Within r2SCAN+rVV10, Cu3TeS3I (space group R3m) is found to have a magnetic moment per atom of 0.00 μ_B/atom. Ti5SiAs2 (space group Amm2) was studied in r2SCAN, where its magnetic moment per atom equals 0.00 μ_B/atom. Within r2SCAN+rVV10, Mn3O4(OH)4 (space group P1) is found to have a magnetic moment per atom of 0.20 μ_B/atom. Hf2ZrS6 (space group P-31m) was studied in r2SCAN+rVV10, where its magnetic moment per atom equals 0.00 μ_B/atom.